Computed values

| crystal | space group | functional | elastic constant (C11) [GPa] | elastic constant (C12) [GPa] | elastic constant (C13) [GPa] | elastic constant (C22) [GPa] | elastic constant (C23) [GPa] | elastic constant (C33) [GPa] |
|---|---|---|---|---|---|---|---|---|
| monoclinic LaCuTeSe | P21/c, No. 14 | r2SCAN+rVV10 | 82.4 | 40.9 | 45.1 | 127 | 45.9 | 91.2 |